Computed values

FeCo2Ga (Fm-3m, cubic), substitutional Zn on the Fe site (Zn_Fe), 1 in every 8 substituted by optB86b-vdW (remark: doubtful: it includes the strain energy of another functional's geometry) => substitution energy 0.28 eV